{"formula": "vacuum-separated HfO₂ (001) slab containing 6 cation planes and constructed from the non-centrosymmetric orthorhombic structure (space group Pca2_1)", "case": "polar axis: c, cell area: 26 Å², H₂O uptake: 2 per face per cell, face labels: as-cut polarization", "xc": "r2SCAN+rVV10", "remark": "not checked against measurements; the film left that phase as it relaxed, and what it became depends on the search", "average M–O_4c bond length on the positive polar face [Å]": 2.17, "average Bader charge of 4-fold coordinated O on the positive polar surface [e]": -1.35, "avg. OH–cation bond length (OH bound to 1 cation, positive polar face) [Å]": 2.07, "mean net charge from Bader analysis of OH with 1 cation neighbour on the polarisation's positive face [e]": -0.66, "mean bond distance to the cations for 2-coordinate OH on the positively polarised face [Å]": 2.08, "avg. Bader partial charge of OH (bound to 2 cations, positive polar surface) [e]": -0.66}
{"formula": "slab model of the monoclinic ZrO₂ (100) surface (P21/c, free-standing, 6 cation layers)", "case": "H₂O coverage of 4 per 28 Å² on each side", "xc": "r2SCAN+rVV10", "remark": "not checked against measurements; some molecules are loosely bound and turn easily; sensitive to the arrangement of H", "average M–O_4c bond length at the higher-vacuum-level surface [Å]": 2.19, "average partial charge (Bader) of O with cation coordination number 4 at the higher-vacuum-level termination [e]": -1.36, "⟨d(OH–cation)⟩ for OH bound to 1 cation (higher-vacuum-level surface) [Å]": 2.03, "average Bader charge of OH bonded to 1 cation on the surface with the higher vacuum level [e]": -0.66, "mean bond distance of OH bridging 2 cations on the side with the higher vacuum level [Å]": 2.14, "average Bader charge of OH bonded to 2 cations on the surface with the higher vacuum level [e]": -0.67}